[r²SCAN shifted to the HSE06 gap] monoclinic Na2MnNp2S6 (C2/m, no. 12): refractive index in the long-wavelength limit = 2.35, clamped-ion dielectric permittivity ε(∞) = 5.53, index of refraction at 589 nm = 2.89, long-wavelength birefringence = 0.329, birefringence Δn at 589 nm = 1.147, direct-transition absorption onset at α = 1 × 10⁴ cm⁻¹ = 2.09 eV
[DFT (r2SCAN)] monoclinic Ba2AcNpN4 (P2/m, no. 10): magnetization M = 0.22 Bohr magnetons per atom